Ni at the Rh(111)/TiN(111) coincidence interface with N-terminated TiN, A = 1.00 nm² per solute, coincidence lattice of 16:13 surface meshes, azimuthal rotation 13.9°, TiN strained by -0.4% and -0.4% by r²SCAN (remark: not checked against measurements; an idealized interface, with no sites tried inside the TiN; the host has moments that may be an artifact) → surface segregation energy, substitutional solute in bulk Rh to the Rh fracture surface, negative if bound -0.22 eV
fcc Rh Σ11 (113)[1-10] symmetric tilt grain boundary containing Ge solute, one segregated atom for every 0.84 nm² of boundary by r²SCAN (remark: not checked against measurements) → free-surface segregation energy, ΔE_seg^FS, relative to substitutional solute in bulk Rh, with the solute where cleavage leaves it (negative = segregation favored) -1.28 eV
Mg-doped Rh(111)/bcc Ta(110) coincidence interface, 1 solute per 0.75 nm², 6:5 surface unit cell match, twist angle 19.5°, Ta strain -0.4% and -2.4% by r²SCAN (remark: not checked against measurements; an idealized interface, with no sites tried inside the Ta; the host has moments that may be an artifact; the conductor would break within itself first) → segregation energy E_seg^surf for the Ta free surface exposed by fracture, measured from a substitutional bulk Rh site (< 0 if bound) 0.39 eV
Ni impurity at a coherent Rh(111)–Ru(0001) interface, 1 solute per 0.75 nm², 1:1 surface unit cell match, twist angle 0°, Ru strain -0.6% and -0.6% by r²SCAN (remark: not checked against measurements; an idealized interface, with no sites tried inside the Ru; the host has moments that may be an artifact; the conductor would break within itself first) → surface segregation energy, substitutional solute in bulk Rh to the Rh fracture surface, negative if bound -0.22 eV